## α-calcium pentafluoroaluminate, neutral F vacancy (site 1 of 3), 28 atoms/cell
optB88-vdW results
net magnetic moment of the simulation cell (spin only): 1 μB
maximum site-projected spin moment: 0.469 μB

## ordered AgBr₀.₇₅Cl₀.₂₅ [Pm3̄m], neutral Br self-interstitial, 32-atom host supercell, chemical potentials taken from the elemental phases
r2SCAN meta-GGA results
formation energy: 1.14 eV